hybrid DFT (HSE06) gives trigonal CsRbCd₂P₂ (space group No. 164) a formation enthalpy of -0.4 eV atom⁻¹.

DFT-PBEsol gives the (10-10) hexagonal Y₃MnAl₃Si₂ surface (space group No. 189) (5.9 Å thick layer) (remark: not the ground state) an electron work function of 3.3 eV.

DFT (r2SCAN) predicts that Bi(Si) in tetragonal Co₂HfSi₂ (space group No. 139) (on 1 of 10 sublattice sites) has an energy of substitution of 4.2 eV.

DFT-PBEsol predicts that trigonal RbLiSnBr₆ (space group No. 149) has a formation enthalpy of -1.3 eV atom⁻¹.

hybrid DFT (HSE06) gives Tl(In) in tetragonal In₂CuMnS₄ (space group No. 121) (on 1 of 8 sublattice sites) a largest local magnetic moment (spin contribution) of 4.431 μB.

DFT (r2SCAN) predicts that the (100) orthorhombic CoNi₃Cu₂ surface (space group No. 31) (7.4 Å thick layer) has an electron work function of 4.3 eV.

hybrid DFT (HSE06) predicts that neutral Vac(Al) in monoclinic Ga₃AlP₂Sb₂ (space group No. 5) (32-atom supercell, elemental reference states) (remark: doubtful: it includes the strain energy of another functional's geometry) has a formation energy E_f of 3.8 eV.

DFT-PBEsol gives orthorhombic Zr₃Hf₂TiPd₆ (space group No. 65) a formation enthalpy of -0.6 eV atom⁻¹.